Computed values

* a single Ga adatom on bare InP(110): transition-state theory on PBEsol with r²SCAN+rVV10's prefactor (remark: the same calculation in r2SCAN+rVV10 missed its lab check on barriers) per-path rate constant for hopping in the direction with the second-lowest barrier at 25 °C 540 s⁻¹, per-path rate constant for hopping in the direction with the second-lowest barrier at 100 °C 44000 s⁻¹, per-path rate constant for hopping in the direction with the second-lowest barrier at 250 °C 6.7e+06 s⁻¹, per-path rate constant for hopping in the direction with the second-lowest barrier at 400 °C 1.1e+08 s⁻¹
* Mg adatom on W(211): transition-state theory on RPBE with PBEsol's prefactor (remark: the same calculation in r2SCAN+rVV10 missed its lab check on barriers) per-path rate constant for hopping in the direction with the second-lowest barrier at 25 °C 0.00012 s⁻¹, per-path rate constant for hopping in the direction with the second-lowest barrier at 100 °C 0.28 s⁻¹, per-path rate constant for hopping in the direction with the second-lowest barrier at 250 °C 1900 s⁻¹, per-path rate constant for hopping in the direction with the second-lowest barrier at 400 °C 260000 s⁻¹